Simulation summary

crystal, symmetry, system, theory, result
ordered In0.8Ga0.2Sb, #44, sheared by +2.4% between the [010] and [100] axes, DFT (PBEsol), E_strained − E_unstrained 0.829 meV per atom; shearing stress 0.347 GPa
ordered Sc0.8In0.2N, #166, -1.6% biaxial strain parallel to (0001), DFT (PBEsol), E_strained − E_unstrained 9.021 meV per atom; mean in-plane stress (negative in compression) -8.040 GPa